| Crystal | Case | Method | Remark | Initial-state E_B(defective) − E_B(pristine) for Ge 2p, averaged over 3 atoms 2.7 Å from the defect center [eV] | Initial-state E_B(defective) − E_B(pristine) for Ge 2p, averaged over 3 atoms 3.9 Å from the defect center [eV] | Initial-state E_B(defective) − E_B(pristine) for Ge 2p, averaged over 5 atoms 4.0 Å from the defect center [eV] | Initial-state E_B(defective) − E_B(pristine) for Ge 2p, averaged over 3 atoms 4.4 Å from the defect center [eV] | Initial-state E_B(defective) − E_B(pristine) for Ge 2p, averaged over 3 atoms 5.0 Å from the defect center [eV] |
|---|---|---|---|---|---|---|---|---|
| Ge | substitutional S dopant neighboring a substitutional Bi dopant, using measured cell parameters, net charge +1 | DFT-r2SCAN | such values missed their lab check; one k-point can split like atoms by about 0.3 eV | 0.82 | 0.08 | 0.33 | 0.16 | 0.18 |